First-principles data

Crystal  System  Theory  Remark  Ar–O nearest-neighbour bond length for charge +2 [Å]  Ar–O nearest-neighbour bond length for charge 0 [Å]  Ar–O nearest-neighbour bond length for charge -2 [Å]
antiferroelectric O3PbZr  argon at an interstitial site  r²SCAN  this charge state isn't settled  2.53  2.55  2.52